Simulation summary

formula, system, method, remark, ¹⁷O C_Q [MHz]
a-In–Ga–Zn–O with cation ratio In:Ga:Zn = 4:1:1, "O atom (bonded to 2 In and 1 Ga; 2.61 Å from the defect) at an O vacancy with one H 2.5 Å away (charge -1; as H on metal; the missing O was bonded to 4 In; the metals nearest to the vacant site are In at 1.9 Å, In at 2.0 Å, In at 2.0 Å, In at 2.4 Å and In at 3.7 Å)", HSE06 on r²SCAN geometries, "such values missed their lab check; a learned potential made the glass; the structure isn't a minimum in HSE06; it may ionize in a larger cell; metals trap two of the electrons, and in HSE06 such forms are almost never as stable as charge +1; includes a lasting rearrangement of the glass", 5.32
a-In–Ga–Zn–O with cation ratio In:Ga:Zn = 3:2:1, "O atom (bonded to 3 In and 2 Zn; 3.63 Å from the defect) at interstitial H (charge +1; as a hydroxyl; nearest metals Ga at 2.3 Å, Zn at 2.5 Å, Ga at 2.7 Å, In at 2.7 Å and Ga at 3.0 Å)", LAK on r²SCAN geometries, such values missed their lab check; a learned potential made the glass, 1.22